First-principles data

| Crystal | Space group | Method | Result |
|---|---|---|---|
| monoclinic ordered CuInS$_{0.5}$Te$_{1.5}$ | C2 | r2SCAN | formation energy from the elements -0.4 eV atom⁻¹ |
| monoclinic Hf$_2$TiS$_6$ | C2/m | r2SCAN+D3(BJ) | average distance between S and its 3 nearest neighbours 2.501 angstrom |
| cubic NbVW$_2$ | Fm-3m | r2SCAN | DOS within ~0.2 eV of E$_F$ 0.764 states/eV per atom; mean Fermi speed 5.994 10⁵ m/s; Voigt–Reuss–Hill shear modulus 62.36 GPa; E$_{Hill}$ 172.7 GPa; c$_{11}$ 381.4 GPa; c$_{12}$ 182.7 GPa |
| Cu3Au-type VIr$_3$ | - | r2SCAN+SOC | calculated VBM–CBM gap 0.0 eV |